Computed values

Calculations on the reaction Si-O + NH3 → Si-NH2 + H-O of one molecule with one Si-O bond in organosilica glass (SiCOH) with Si:CH3 = 3:2 (model composition Si27C18O45H54) (attack at the Si of one SiO3C1 unit, 1.64 Å bond picked for low saddle-point energy, leaving O shared by 2 Si with a bridging angle of 130°) with PBE0-D3(BJ) on r2SCAN+rVV10 geometries (remark: the glass is a bond-switching model) yield a theoretical Γ-point band gap of the cell before the molecule is introduced of 7.88 eV, a theoretical cell bandgap at the Γ point with the molecule adjacent, prior to reaction of 6.55 eV, a theoretical supercell bandgap at the Γ point in the transition state of 6.91 eV and a theoretical band gap E_g of the simulation cell (Γ point, product) of 7.22 eV.
With r2SCAN ΔSCF, we obtain for the vacancy-vacancy pair (V_{W}–V_{Se}) in 2H-tungsten diselenide (2H polytype, at the measured lattice, charge 0, atom: W with 5 Se at 2.41 to 2.59 Å and 1 W at 2.90 Å, 2.4 Å from the defect) (remark: such values missed their lab check, which had only other elements) a W 4f core-electron binding energy shift (ΔCEBE) relative to the pristine lattice of 0.03 eV, an initial-state component of the tungsten 4f XPS chemical shift, referenced to the defect-free host of 0.09 eV and a screening contribution to the W 4f binding-energy shift with respect to the pristine crystal of -0.06 eV.
With r2SCAN, we obtain for an In atom (bonded to 5 O; 3.81 Å from the defect) at an O vacancy holding one H (charge +1; as H on metal; the missing O was bonded to 3 In and 1 Zn; nearest metals In at 2.1 Å, In at 2.3 Å, Zn at 2.4 Å, In at 2.7 Å and Zn at 3.1 Å) in In-Ga-Zn oxide (amorphous, 4:2:3 metal atomic ratio) (remark: not checked against measurements; a learned potential made the glass; without the cell's charged background, about 0.2 eV higher per unit of positive charge; with the core hole its sign may differ) an initial-state In 1s core-level binding energy shift relative to the In average in the defect-free film of -0.02 eV and an initial-state indium 1s core-electron binding energy minus that of the same atom without the defect of 0.20 eV.
With a mean-field microkinetic model on optB88-vdW//rev-vdW-DF2 (worse than guessing on published processes), we obtain for thermal ALD of Ir on Ir(211) using CpIr(COD) and NH3 (doses: 10 Pa for 2 s then 100 Pa for 10 s, with 5 s purges, cod: 1,5-cyclooctadiene) (remark: this model missed its lab check; every site acts as a step edge in the model; the model has no sink for the precursor's carbon, so any that stays limits growth; self-limited growth) a net GPC (Ir, 400 °C) of 1.5 atoms/nm².
With scalar-relativistic r2SCAN, we obtain for an isolated pair of neutral Pt and Hg atoms (lowest electronic state found, spin-unrestricted) (remark: spin-contaminated, so the true ground state's may differ) a net unpaired electron count at an internuclear distance of 0.45 Å of 0.00, a net unpaired electron count at an internuclear distance of 1.1 Å of 0.00, a net unpaired electron count at an internuclear distance of 1.2 Å of 0.00, a net unpaired electron count at an internuclear distance of 2.2 Å of 0.00 and a net unpaired electron count at an internuclear distance of 2.4 Å of 0.00.
Calculations on the reaction Ru(tmm)(CO)3 → C7H5O3Ru* + H* (by C-H scission; Ru(tmm)(CO)3 = tricarbonyl(trimethylenemethane)ruthenium) on bare Co(0001) (0.84 nm² cell) with r2SCAN+rVV10 (remark: not checked against measurements) yield a ΔE_rxn (separated reactants → adsorbed products) of -2.90 eV.
With BEEF-vdW on rescaled rev-vdW-DF2 geometries, we obtain for a layer of atomic O on the Si-terminated TaSi2(10-12) surface (4.9 O/nm²) (remark: the same calculation in rev-vdW-DF2 missed its lab check on pure metals) a mean adsorption energy per O atom (O taken from gaseous H2O minus H2, negative if exothermic) of -1.35 eV.
With r2SCAN+rVV10, we obtain for a lone Mo adatom on an Au-doped Mo(110) surface (1/4 of top-layer sites substituted) (remark: the adatom is metastable, as it's lower once it enters or rearranges the surface; the added element's arrangement is assumed) an energy change on exchange with a top-layer atom of -1.578 eV.
With rev-vdW-DF2 on r2SCAN+rVV10 geometries, we obtain for one HF molecule in compacted amorphous SiO2 (lowest-energy solute site in one amorphous cell, centred 2.47 Å from the nearest atom of the solute-free host, minimum solute–host separation r(H–O) = 1.57 Å) (remark: not checked against measurements; the glass is a bond-switching model) a dissolution energy (referenced to the free gas, negative if favorable) of -0.31 eV.
With ωB97M-V//ωB97X-D3(BJ), we obtain for the dissociative (e,2e) reaction of gas-phase RuO2H2 leading to atomic O and rearranged Ru(O)H2⁺ (remark: not checked against measurements; unsure, as CCSD(T) disagrees) a thermochemical onset at 0 K of 12.93 eV.
With DD-RSH-CAM, we obtain for the hydrogen interstitial in 2H-molybdenum disulfide (space group P63/mmc, #194) (remark: a charge may not be stable; not checked against measurements) a (+/0) thermodynamic transition level above the valence band edge of 0.94 eV, a (+/0) thermodynamic transition level below the conduction band edge of 0.53 eV, a (0/−) thermodynamic transition level above the valence band edge of 1.17 eV and a (0/−) thermodynamic transition level below the conduction band edge of 0.29 eV.
With transition-state theory on HSE06-D3(BJ)//r2SCAN+rVV10, we obtain for the reaction O-H* + Mo(cht)(CO)3 → O-Mo(CO)3(cht·H)* (Mo(cht)(CO)3 = tricarbonyl(cycloheptatriene)molybdenum) on a-Ta2O5 slab with 4.7 surface OH per nm² (1.27 nm² slab cell, gas phase at 10 Pa) (remark: r2SCAN+rVV10 missed its lab check on sticking probabilities; one patch of a glass that a learned potential made; the saddle may be that of another motion; the slab has a lower form; with estimated vibrations) an activation energy for reaction out of the adsorbed state from the Arrhenius equation at 250 °C of 1.45 eV, a common logarithm of the forward reaction rate coefficient (per second, from the adsorbed state) at 250 °C of -1.2, a log k_b (base 10, backward reaction, s⁻¹) at 250 °C of 5.1 and a lg(r_f / s⁻¹) per site, reverse reaction excluded, T = 250 °C of -1.5.
With r2SCAN ΔSCF on HSE06 geometries, we obtain for a Si atom (bonded to 4 O at 1.59 to 1.77 Å; 1.7 Å from the defect's centre; 3.4 Å into the amorphous Si4O5N2 from the interface) at an N vacancy (charge +1; 3.7 Å into the amorphous Si4O5N2 from the interface) in a stack of Si(001)–Si4O5N2 interface (remark: atoms' shifts narrowly missed their lab check; one small model of the interface; atoms move off their sites; the frozen core made Si's shifts 12% too large in test molecules) a ΔE_B(Si 2p) relative to the same atom in the defect-free system of 1.71 eV.
Calculations on wz-BeO with a cation-site Zn concentration of 41.7% (zero stress, one Be28Zn20O48 special quasirandom structure (SQS)) with PBEsol (remark: not checked against measurements) yield an a of 2.916 Å and a cell parameter c of 4.730 Å.
Calculations on AlMe3 adsorbed on amorphous HfO2 with 6.7 OH per nm² (non-dissociative adsorption, θ = 0.84 nm⁻²) with r2SCAN+rVV10 (remark: one small patch, and a learned potential made the glass; a bond of the surface opens) yield a minimum C-Hf distance between adsorbate C and surface Hf of 2.71 Å, a minimum Al-O distance between adsorbate Al and surface O of 1.81 Å and a largest change in aluminum-carbon bond length on adsorption of 0.113 Å.
Calculations on a vacancy of N at the 180° domain wall on (10-10) in wurtzite AlN (the zigzag inversion boundary IDB*, charge +3, one defect per 185 Å² of wall, wall moving held flat) with HSE06 on r2SCAN+rVV10 geometries (remark: not checked against measurements) yield a domain-wall motion barrier without the defect, for the same wall area of 5.947 eV.
With r2SCAN, we obtain for the carbon interstitial in sapphire (alumina) (charge state +2) (remark: metastable, as the same atoms form a lower defect) an atoms-in-molecules (AIM) charge of one oxygen atom 1.4 Å from the defect's center of -1.45 e, an average partial charge from Bader analysis of 2 oxygen atoms 1.5 Å away from the defect center of -1.44 e, an atoms-in-molecules (AIM) charge of one aluminum atom 2.0 Å from the defect's center of 2.49 e, an average partial charge from Bader analysis of 3 aluminum atoms 2.4 Å away from the defect center of 2.50 e, an average partial charge from Bader analysis of 2 oxygen atoms 2.5 Å away from the defect center of -1.67 e and an atoms-in-molecules (AIM) charge of one oxygen atom 2.7 Å from the defect's center of -1.66 e.
Calculations on a tetragonal BaTiO3(001) film (space group P4mm) between two short-circuited SrO-terminated SrRuO3(001) electrodes (17 cation layers, TiO2-terminated, -2.2% biaxial strain, cubic perovskite SrRuO3 strained to match the film, abrupt interfaces, single domain) with LDA on r2SCAN+rVV10 geometries (remark: the same calculation in HSE06 missed its lab check; sensitive to spin; a band edge is near the Fermi level in r2SCAN+rVV10, so carriers may spill into the film) yield an electron barrier Φ_e at the interface with negative bound polarization charge of 1.00 eV, an n-type SBH (polarization into the interface) of -0.13 eV, a hole barrier height for polarization directed away from the interface of 0.79 eV and a p-type Schottky barrier with polarisation pointing towards the interface of 1.93 eV.
With RPBE, we obtain for the Σ5 (210)[001] symmetric tilt grain boundary in CsCl-type RuAl (remark: not checked against measurements) a σ_GB (grain boundary energy) of 1.104 J/m2.
Calculations on hydrogen interstitial defect in amorphous In-Ga-Zn oxide of metal composition In:Ga:Zn = 1:1:2 (independent structural model 3 with 162 atoms) with HSE06 + transition-state theory with r2SCAN prefactors (remark: a learned potential made the glass; the activation energy is too high, to judge by measurements) yield a log10 of the defect diffusivity in cm²/s, charge +1, 100 °C of -15.4, a log10 of the defect diffusivity in cm²/s, charge +1, 200 °C of -12.5, a log10 of the defect diffusivity in cm²/s, charge +1, 300 °C of -10.5 and a log10 of the defect diffusivity in cm²/s, charge +1, 400 °C of -9.2.
With CCSD(T)//ωB97X-D3(BJ), we obtain for the polar dissociation of an isolated AlClBr molecule to AlCl⁺ and Br⁻ by electron impact (remark: not checked against measurements) a thermochemical onset at 0 K of 8.26 eV.
Calculations on a Ga atom (bonded to 5 O; 3.10 Å from the defect) at interstitial H (charge +1; as a hydroxyl; nearest metals Zn at 2.3 Å, Zn at 2.3 Å, Zn at 2.5 Å, In at 2.6 Å and Ga at 2.9 Å) in am-InGaZnO4 with HSE06 on r2SCAN geometries (remark: such values missed their lab check; a learned potential made the glass; the sign means little, as η is near 1) yield a ⁷¹Ga quadrupole coupling constant (C_Q) of -11.1 MHz.
With r2SCAN+rVV10 with PBEsol's Born charges and ε∞, we obtain for Be-doped rock-salt MgO (2 Be replacing Mg in 16 formula units) (one quasi-random cell, (111) film at 0% biaxial strain, space group Cm, pseudocubic axes a ≤ b ≤ c, single domain at 0 K and fixed strain) (remark: this method missed its lab check; r2SCAN+rVV10 misses the rise in permittivity seen in real (Be,Mg)O films) an isotropic average of the static dielectric tensor of 9.70, a static ε_r perpendicular to the film surface of 9.50, an a-axis static dielectric constant of 9.44, a static κ along the b axis of 9.44 and a static permittivity parallel to the c axis of 10.2.
With transition-state theory on r2SCAN+rVV10, we obtain for the reaction RuCp2 → C10H9Ru* + H* (by C-H scission; RuCp2 = bis(cyclopentadienyl)ruthenium) on pristine NiAl(110) (0.92 nm² slab cell, gas phase at 10 Pa) (remark: this method missed its lab check on sticking probabilities) an activation energy for reaction out of the adsorbed state from the Arrhenius equation at 250 °C of 0.64 eV, a log₁₀ of the Arrhenius prefactor for the surface reaction starting from the adsorbed state, in s⁻¹, at 250 °C of 12.6, a common logarithm of the forward reaction rate coefficient (per second, from the adsorbed state) at 250 °C of 6.5, a log k_b (base 10, backward reaction, s⁻¹) at 250 °C of 6.1 and a log10 of the fraction of impinging molecules that react at 250 °C of -4.2.